Simulation summary

[PET-OMat-S (machine-learned potential)] monoclinic indium monosulfide (InS) [C2/m] (remark: doubtful: it includes the strain energy of another functional's geometry): E_f = -0.49 eV per atom; vs experiment: InS (Pnnm): formation enthalpy = -33.6 kcal/mol (298 K, combustion calorimetry)
[MACE-MPA-0 (machine-learned potential)] rhombohedral cadmium metagermanate (CdGeO₃) [R3̄c]: E_f = -1.48 eV per atom
[PBEsol+D3] trigonal Cd₅HgS₅Se [P31m]: E_f = -0.62 eV per atom
[MACE-MPA-0 (machine-learned potential)] cubic Na₃LiO₂ [Pn3̄m]: E_f = -1.37 eV per atom
[RPBE+D3] beta-tin nitride (remark: doubtful: it includes the strain energy of another functional's geometry): E_f = 0.38 eV per atom
[PBEsol] hexagonal PdCuP [P6̄2m]: E_f = -0.22 eV per atom
[SevenNet-l3i5 (machine-learned potential)] trigonal SrSn₂Sb₂ [P3̄m1]: E_f = -0.30 eV per atom
[PET-OMat-S (machine-learned potential)] cubic zinc indium sulfide: E_f = -0.62 eV per atom
[PBEsol] AuCuO [Cmme] (remark: doubtful): E_f = -0.16 eV per atom
[LDA] rutile (titanium dioxide): E_f = -3.38 eV per atom; vs experiment: formation enthalpy = -944 kJ/mol (rutile, 298 K)
[PBE] trigonal HfTiVN₃ [P3̄m1], ordered P3̄m1 structure with 33% unlike-atom pairs (remark: doubtful: it includes the strain energy of another functional's geometry): E_f = -1.56 eV per atom
[PBEsol] rhombohedral BiTiAl₂O₆ [R3]: E_f = -2.45 eV per atom
[PBEsol] hexagonal NaLiO₂ [P6₃/mmc]: E_f = -1.11 eV per atom
[PBE+D3] Mg3PbF8 [Cmmm] (remark: doubtful: it includes the strain energy of another functional's geometry): E_f = -3.10 eV per atom
[PBE+U] tetragonal CuMnNiF₆ [P4₂nm]: E_f = -2.36 eV per atom
[SevenNet-l3i5 (machine-learned potential)] orthorhombic GaB₃N₃Sb [Pmm2] (remark: doubtful: it includes the strain energy of another functional's geometry): E_f = 0.15 eV per atom
[PBE] tetragonal NiCu₂ [I4/mmm] (remark: doubtful: it includes the strain energy of another functional's geometry): E_f = 0.05 eV per atom
[LDA] monoclinic Y₆ScGaN₈ [C2/m] (remark: doubtful: it includes the strain energy of another functional's geometry): E_f = -1.82 eV per atom
[r2SCAN] tetragonal Sr₂TiHfO₆ [P4/mmm]: E_f = -3.60 eV per atom
[PBEsol] trigonal AgHgI₂ [P3m1]: E_f = -0.18 eV per atom
[r2SCAN] orthorhombic CaMgCo₂Al₈ [Cmmm] (remark: doubtful: it includes the strain energy of another functional's geometry): E_f = -0.30 eV per atom
[PBE] rhombohedral MgCu₄O₅ [R3m]: E_f = -0.87 eV per atom
[LDA] tetragonal Sr₂NbRuO₆ [P4/mcc]: E_f = -2.94 eV per atom
[PBE] CdZn5O6 [Cm]: E_f = -1.35 eV per atom
[PBE] orthorhombic Au₂Ta₂P₃Cl₃ [Amm2]: E_f = -0.37 eV per atom
[MACE-MPA-0 (machine-learned potential)] rhombohedral AuInAsCl [R3m]: E_f = -0.24 eV per atom
[PBE+U] tetragonal RbNa₂NiF₅ [P4/mbm]: E_f = -2.56 eV per atom
[LDA] hexagonal AgPbSi [P6₃/mmc] (remark: doubtful: it includes the strain energy of another functional's geometry): E_f = 0.49 eV per atom
[PET-OMAD-S (machine-learned potential)] tetragonal MoCSi [I4mm]: E_f = 0.29 eV per atom
[PBE] tetragonal Ba₂ScNbO₆ [P4/mmm]: E_f = -3.28 eV per atom
[MACE-MPA-0 (machine-learned potential)] hexagonal iron monosilicide (FeSi) [P6₃/mmc], atoms initially in the NiAs-type arrangement: E_f = -0.37 eV per atom; vs experiment: FeSi (P213): formation enthalpy = -19 kcal/mol (298 K)
[LDA] orthorhombic TaWRu [Amm2] (remark: doubtful: it includes the strain energy of another functional's geometry): E_f = -0.02 eV per atom